sinoite (Si2ON2), Ta(Si) defect | r2SCAN (remark: the spin is unsure; this charge state isn't settled) | local moment on the Ta atom (charge 0, in its PAW sphere): 0.68 μB | local moment on the Ta atom (charge -2, in its PAW sphere): 0.48 μB | local moment on the Ta atom (charge -4, in its PAW sphere): 0.55 μB